DFT results

At the r2SCAN level, an O atom (bonded to 3 In and 1 Ga; 1.95 Å from the defect) at an O vacancy (charge +2; the missing O was bonded to 3 In and 1 Ga; nearest metals In at 1.9 Å, In at 2.2 Å, Ga at 2.4 Å, In at 2.6 Å and In at 3.3 Å) in non-crystalline In-Ga oxide of metal composition In:Ga = 3:1 (remark: such values missed their lab check; a learned potential made the glass) shows a quadrupole coupling C_Q of ¹⁷O of 2.88 MHz and a field-gradient asymmetry η of 0.85.
At the HSE06 on r2SCAN geometries level, an O atom (bonded to 3 Ga; to 3 Ga and 1 Zn without the defect; 3.62 Å from the defect) at an O vacancy holding one H (charge -1; as H on metal; the missing O was bonded to 2 Ga and 1 Zn; nearest metals Ga at 1.4 Å, Ga at 2.1 Å, Zn at 2.6 Å, Ga at 2.9 Å and Ga at 3.1 Å) in a-InGaZnO (In:Ga:Zn = 1:2:1) (remark: such values missed their lab check; a learned potential made the glass; it may ionize in a larger cell; metals trap two of the electrons, and in HSE06 such forms are almost never as stable as charge +1) shows a quadrupole coupling C_Q of ¹⁷O of 4.12 MHz.
At the r2SCAN level, an O atom (bonded to 3 In and 1 Zn; 3.73 Å from the defect) at interstitial H (charge -1; as a hydroxyl; nearest metals Ga at 2.5 Å, Ga at 2.5 Å, In at 2.6 Å, In at 2.7 Å and In at 2.8 Å) in a-InGaZnO (In:Ga:Zn = 4:1:1) (remark: such values missed their lab check; a learned potential made the glass; the structure isn't a minimum in HSE06; metals trap two of the electrons, and in HSE06 such forms are almost never as stable as charge +1) shows a quadrupole coupling C_Q of ¹⁷O of 1.70 MHz and a field-gradient asymmetry η of 0.51.
According to HSE06 on r2SCAN geometries, an O atom (bonded to 2 Ga and 1 Zn; 3.76 Å from the defect) at interstitial H (charge -1; as a hydroxyl; nearest metals Ga at 2.4 Å, Ga at 2.7 Å, Ga at 2.7 Å, Zn at 2.7 Å and Zn at 2.7 Å) in a-InGaZnO (In:Ga:Zn = 1:3:2) (remark: such values missed their lab check; a learned potential made the glass; metals trap two of the electrons, and in HSE06 such forms are almost never as stable as charge +1; includes a lasting rearrangement of the glass; the sign means little, as η is near 1) has a quadrupole coupling C_Q of ¹⁷O of -4.37 MHz.
At the HSE06 on r2SCAN geometries level, an O atom (bonded to 1 In and 3 Zn; 3.68 Å from the defect) at interstitial H (charge +1; as a hydroxyl; nearest metals Zn at 2.3 Å, Zn at 2.5 Å, In at 2.6 Å, In at 2.9 Å and Zn at 2.9 Å) in non-crystalline In-Zn oxide of metal composition In:Zn = 1:3 (remark: such values missed their lab check; a learned potential made the glass; includes a lasting rearrangement of the glass) shows a quadrupole coupling C_Q of ¹⁷O of 3.63 MHz.
According to HSE06 on r2SCAN geometries, an O atom (bonded to 1 In, 2 Ga and 1 Zn; 3.03 Å from the defect) at interstitial H (charge -1; as a hydroxyl; nearest metals Ga at 2.4 Å, Ga at 2.5 Å, Zn at 2.5 Å, In at 2.7 Å and In at 2.7 Å) in a-InGaZnO (In:Ga:Zn = 3:2:1) (remark: such values missed their lab check; a learned potential made the glass; it may ionize in a larger cell; metals trap two of the electrons, and in HSE06 such forms are almost never as stable as charge +1) has a quadrupole coupling C_Q of ¹⁷O of -2.73 MHz.
According to LAK on r2SCAN geometries, an O atom (bonded to 3 In and 1 Zn; 3.60 Å from the defect) at an O vacancy (charge +2; the missing O was bonded to 4 In; nearest metals In at 2.1 Å, In at 2.4 Å, In at 2.6 Å, In at 3.1 Å and In at 3.1 Å) in non-crystalline In-Zn oxide of metal composition In:Zn = 5:1 (remark: such values missed their lab check; a learned potential made the glass) has a quadrupole coupling C_Q of ¹⁷O of 2.05 MHz.
According to LAK on r2SCAN geometries, an O atom (bonded to 1 In and 2 Ga; 3.77 Å from the defect) at interstitial H (charge +1; as a hydroxyl; nearest metals Ga at 2.4 Å, Ga at 2.5 Å, Ga at 2.9 Å, Ga at 2.9 Å and In at 3.4 Å) in a-InGaZnO (In:Ga:Zn = 2:3:1) (remark: such values missed their lab check; a learned potential made the glass) has a quadrupole coupling C_Q of ¹⁷O of 5.29 MHz.
According to LAK on r2SCAN geometries, an O atom (bonded to 2 In and 2 Zn; 3.05 Å from the defect) at interstitial H (charge +1; as a hydroxyl; nearest metals Zn at 2.3 Å, In at 2.6 Å, In at 2.7 Å, In at 2.8 Å and In at 3.0 Å) in amorphous In-Zn oxide (In:Zn = 2:1) (remark: such values missed their lab check; a learned potential made the glass) has a quadrupole coupling C_Q of ¹⁷O of -2.97 MHz.
At the HSE06 on r2SCAN geometries level, an O atom (bonded to 2 Ga at 1.77 to 1.79 Å) in a-Ga2O3 (defect-free quenched configuration #8) (remark: such values missed their lab check; a learned potential made the glass) shows a quadrupole coupling C_Q of ¹⁷O of -5.95 MHz.
According to HSE06 on r2SCAN geometries, an O atom (bonded to 1 In, 1 Ga and 1 Zn; 2.53 Å from the defect) at an O vacancy holding one H (charge -1; as H on metal; the missing O was bonded to 1 In and 2 Ga; nearest metals Ga at 1.7 Å, Ga at 1.8 Å, In at 2.4 Å, Zn at 2.8 Å and Zn at 3.2 Å) in a-InGaZnO4 (remark: such values missed their lab check; a learned potential made the glass; metals trap two of the electrons, and in HSE06 such forms are almost never as stable as charge +1) has a quadrupole coupling C_Q of ¹⁷O of 5.25 MHz.
At the LAK on r2SCAN geometries level, an O atom (neighbours Ga at 1.90 Å (which has 4 O), Ga at 1.97 Å (3 O), In at 2.13 Å (5 O), In at 2.24 Å (4 O); 3.14 Å from the defect) at an O vacancy holding one H (charge -1; as H on metal; the missing O was bonded to 1 In and 2 Ga; nearest metals Ga at 2.0 Å, Ga at 2.2 Å, In at 2.3 Å, In at 2.8 Å and In at 3.5 Å) in amorphous In-Ga oxide (In:Ga = 1:1) (remark: such values missed their lab check; a learned potential made the glass; metals trap two of the electrons, and in HSE06 such forms are almost never as stable as charge +1; includes a lasting rearrangement of the glass) shows a quadrupole coupling C_Q of ¹⁷O of 2.19 MHz and a field-gradient asymmetry η of 0.33.